Task: estimate the rev-vdW-DF2 result for SiF3CH3 adsorbate on Si-terminated RhSi(011) with the MnP structure (lattice axes b < a < c).
Answer: C-H bond length within the adsorbate 1.10 Å, C-Si bond length within the adsorbate 1.83 Å and longest Si-F bond length within the adsorbate 1.60 Å

Q: What does transition-state theory with Eckart tunneling on ωB97M-V//ωB97X-D3(BJ) give for the gas-phase reaction Hf(CH3O)(MeCp)2(CH3) + SiH3NHSiH3 → Hf(N(SiH3)2)(CH3O)(MeCp)(CH3) + MeCpH (second reactant: a molecular model of an imide bridge; surface modeled: silicon nitride; MeCpH: 1-methylcyclopentadiene) (remark: not checked against measurements)?
A: The log10 of the reaction probability per collision (100 °C, high-pressure limit) is -23.1, the log10 of the reaction probability per collision (200 °C, high-pressure limit) is -19.8, the log10 of the reaction probability per collision (300 °C, high-pressure limit) is -17.6 and the log10 of the reaction probability per collision (400 °C, high-pressure limit) is -16.0.

Q: What does detailed balance with unit sticking on RPBE//rev-vdW-DF2 give for SiH4 adsorbed on the (110) facet of Mo5Si3 with Si as the terminating layer (remark: the same calculation in rev-vdW-DF2 missed its lab check on binding energies; some starts fell apart, so it may be short-lived)?
A: The log10 of the desorption rate constant in s⁻¹ (200 °C) is 10.7, the log10 of the desorption rate constant in s⁻¹ (300 °C) is 11.6 and the log10 of the desorption rate constant in s⁻¹ (400 °C) is 12.2.

Task: estimate the optB88-vdW//r²SCAN+rVV10 result for the reaction MoO2Cl2 → MoOCl2* + O* at a full inhibitor layer of 3-hexyne (bound by hexyne → C6H9* + ½ H2; 3.2 per nm²) on clean Ru(0001) (1.57 nm² surface unit cell) (remark: not checked against measurements; the inhibitors move aside, over an unknown barrier).
Answer: reaction energy (from the separated reactants to the adsorbed products) -0.54 eV

Task: estimate the r²SCAN+rVV10 result for a dangling bond on an N atom bonded to three Ga, near Si3N4/polar-GaN interfaces (1.0 Å into the GaN from interface 2, the N face, (000-1), of GaN against Si3N4, total charge 0, reaction: among the atoms of N• + H2, a step that breaks N-Si and forms N-H and Si-N) (remark: one path at one site in one model; a more direct path may be much lower; not checked against measurements).
Answer: energy of the transition state relative to the neutral dangling bond alone and H2 in the gas 0.62 eV

Q: What does ωB97X-D3(BJ) give for the gas-phase reaction WCl5 + SiH(OSiH3)3 → WHCl4 + SiCl(OSiH3)3 (second reactant: a molecular model of a hydride; surface modeled: silica)?
A: The reaction entropy at 298 K and 1 bar is 40.1 J/(mol K) and the zero-point contribution to the reaction enthalpy is -1.4 kJ/mol.

Task: estimate the PBE0-D3(BJ)//ωB97X-D3(BJ) result for the gas-phase ion-pair formation e⁻ + BeI → Be⁺ + I⁻ + e⁻ (remark: not checked against measurements).
Answer: thermochemical threshold energy at 0 K 8.59 eV

Task: estimate the scalar-relativistic LDA result for the isolated neutral Cl–Co diatomic system (lowest state found, referenced to the free atoms) (remark: not checked against measurements).
Answer: interaction energy (0.2 Å apart) 8722.0 eV, interaction energy (0.25 Å apart) 5454.0 eV, interaction energy (0.3 Å apart) 3559.3 eV, interaction energy (0.35 Å apart) 2388.4 eV, interaction energy (0.4 Å apart) 1651.6 eV and interaction energy (0.45 Å apart) 1181.8 eV

Task: estimate the PBEsol ΔSCF on r²SCAN+rVV10 geometries result for a C atom (in C12H33HfN4; bonded to 2 H, N and C; C-N 1.48 Å, C-C 1.52 Å) of reacted Hf(NEtMe)4 (turned into C12H33HfN4 (with H from the slab, on O)) on amorphous Al2O3 with 7.2 OH per nm² (coverage 0.45 per nm²) (remark: its lab check passed, but had no case like this; one small patch, and a learned potential made the glass; the surface is metastable, as it has a lower form; other products may be lower).
Answer: core-level C 1s binding energy (from the vacuum level of the adsorbate-free surface, calibrated to one measured line) 291.20 eV

Q: What does CCSD(T)//ωB97X-D3(BJ) give for fragmentation of a free SbH molecule into the Sb⁻ anion and atomic hydrogen upon electron capture (remark: not checked against measurements)?
A: The thermochemical threshold energy at 0 K is 1.43 eV.

Task: estimate the RPBE on r²SCAN+rVV10 geometries result for a shorted capacitor of wurtzite AlN (0001) between W(110) electrodes (10 cation planes thick, bcc W strained to fit the film, abrupt single-domain model) (remark: not checked against measurements).
Answer: out-of-plane electric field in the film (negative if it opposes the polarization) 3.8 MV/cm

Task: estimate the DD-PBE0 on HSE06 geometries result for Ge on In's site next to N on O's site in bixbyite In2O3 [Ia-3] (charge +1, spin 1/2, on the In site with 6 O at a mean 2.18 Å, about C1 symmetry, nucleus: In with 5 O at 2.10 to 2.26 Å and 1 N at 2.50 Å, 2.5 Å from the atom with the most spin) (remark: this charge is never the stable one; the isotropic part lacks core polarization).
Answer: isotropic ¹¹⁵In hyperfine coupling a -194 MHz and axial ¹¹⁵In hyperfine coupling b (A∥ = a + 2b) 12.8 MHz

Q: What does r²SCAN ΔSCF on r²SCAN+rVV10 geometries give for a surface O atom (bonded to H and 2 Hf; 0.1 Å above the adsorbate-free surface's top heavy atom) beside reacted H2S (split into SH (on Hf) and H (on O)) on bare monoclinic HfO2(-111) (coverage 0.76 per nm²) (remark: its lab check passed, but had no case like this; other products may be lower)?
A: The core-level O 1s binding energy (from the vacuum level of the adsorbate-free surface, calibrated to one measured line) is 537.03 eV, the core-level O 1s binding-energy shift (relative to the substrate's own line) is 1.55 eV, the initial-state part of the O 1s shift (relative to the substrate's own line) is 0.44 eV and the final-state (screening) part of the O 1s shift (relative to the substrate's own line) is 1.11 eV.

Task: estimate the PBE0-D3(BJ)/SMD//B3LYP-D4 with no outer waters result for the aqueous-phase transformation of octahedral [MgCl(OH)(H2O)4] into trigonal bipyramidal [MgCl(OH)(H2O)3] (both singlets) (mass-balanced with liquid-phase water) (remark: not checked against measurements).
Answer: standard Gibbs energy change at 25 °C 1.8 kJ/mol

Q: What does PBEsol ΔSCF on r²SCAN+rVV10 geometries give for a C atom (in C3H11AlN; bonded to 3 H and N; one of 3 alike) of reacted AlH3(NMe3) (split into C3H11AlN (on Cu) and H (on Cu)) on clean Cu(111) (at a coverage of 1.14/nm²) (remark: not checked against measurements; other products may be lower; the hole is probably overscreened in this small cell)?
A: The core-level C 1s binding-energy shift (relative to C bonded to 3 H and N in gaseous AlH3(NMe3), after adding the adsorbate-free surface's work function) is -0.34 eV.

Q: What does ωB97M-V//ωB97X-D3(BJ) give for gaseous NiHBr (name: bromohydridonickel)?
A: The Br 4p share of the orbital emptied by vertical ionization is 92 %, the Ni 3d share of the orbital emptied by vertical ionization is 7 % and the root-mean-square radius of the orbital emptied by vertical ionization is 1.4 Å.